Calculated properties

LAK on r²SCAN geometries predicts that an O atom (bonded to 1 In and 2 Zn; 2.87 Å from the defect) at an O vacancy (charge 0; the missing O was bonded to 1 Ga and 2 Zn; nearest metals Ga at 1.5 Å, Zn at 1.7 Å, Zn at 2.8 Å, In at 3.1 Å and Ga at 3.6 Å) in amorphous InGaZnO4 of low density (4.75 g/cm³) (remark: such values missed their lab check; a learned potential made the glass) has an oxygen-17 quadrupolar coupling C_Q of 5.16 MHz.